* TaNbN2 (P-6m2): phonons alone in PBEsol, at 300 K, with spin-orbit coupling resistivity due to phonon scattering at 300 K, calculated with spin-orbit interaction 42.09 μΩ-cm, conduction-electron mean free path at 300 K with spin-orbit effects included 19.4 nm
* Hf3BeB5 (P-62m): phonons alone in PBEsol, at 300 K, with spin-orbit coupling resistivity due to phonon scattering at 300 K, calculated with spin-orbit interaction 7.84 μΩ-cm, conduction-electron mean free path at 300 K with spin-orbit effects included 20.4 nm
* WC-type molybdenum phosphide: phonons alone in PBEsol, at 300 K, with spin-orbit coupling resistivity due to phonon scattering at 300 K, calculated with spin-orbit interaction 10.26 μΩ-cm, conduction-electron mean free path at 300 K with spin-orbit effects included 11.2 nm